Calculated properties

Task: estimate the result of a mean-field microkinetic model on optB88-vdW//rev-vdW-DF2 (worse than guessing on published processes) for thermal ALD of ScSi on Sc/Si-terminated ScSi(010) (axes c < a < b) from ScCp2Cl, then SiH2Cl2 (doses: 10 Pa for 2 s then 100 Pa for 10 s, with 5 s purges) (remark: this model missed its lab check; the model has no silicide that is richer in Si; the model has no sink for the precursor's carbon, so any that stays limits growth; saturation is unsure, as dense layers rebuild the surface; no growth of ScSi, with solid SiC favoured; that may be false, as this functional puts deposition too far uphill).
Answer: net growth per cycle of scandium at a deposition temperature of 400 °C 0.00 atoms/nm²